## Ti substituting for Si at the (101) twin boundary in MnP-type NiSi, one solute atom per 1.01 nm²
r²SCAN results
remark: not checked against measurements; the fracture surfaces are metastable
Rice-Wang change in cleavage work per impurity atom (negative when embrittling), impurity at its minimum-energy site on either cleaved surface: 0.28 eV
ΔW$_{sep}$ (solute at its lowest-energy fracture-surface site): 0.04 J m⁻²
free-surface segregation energy ΔE$_{seg}$^FS in NiSi, relative to the solute on a substitutional bulk site, for the most stable site on either fracture surface (negative = segregation favored): -0.75 eV